Calculated properties

Compound	Space group	Functional	Remark	Result
YGaCl6	Fm-3m	SevenNet-0 (machine-learned potential)	-	isotropic aggregate VP 4.973 km s⁻¹; vt (polycrystal) 2.717 km s⁻¹; elastic-constant Debye temperature TD 283.4 K
Hg2TlAlCl4	Cm	DFT-LDA	doubtful: it includes the strain energy of another functional's geometry	formation energy from the elements -1.06 eV/atom